First-principles data

r2SCAN gives an In atom (with a share of the trapped electrons; neighbours O at 2.12, 2.13, 2.24 and 2.57 Å; nearest metal In at 2.86 Å; 1.87 Å from the defect) at an O vacancy (charge 0; the missing O was bonded to 4 In; nearest metals In at 1.9 Å, In at 2.1 Å, In at 2.3 Å, In at 2.8 Å and In at 3.9 Å) in In2O3 in the amorphous phase (remark: not checked against measurements; a learned potential made the glass; the structure isn't a minimum in HSE06; it may ionize in a larger cell; with the core hole its sign may differ) an initial-state contribution to the In 1s binding energy shift from the average over In atoms in the defect-free film of 0.46 eV and an initial-state In 1s core-level shift (CLS) from the same atom's binding energy in the pristine structure of 0.10 eV.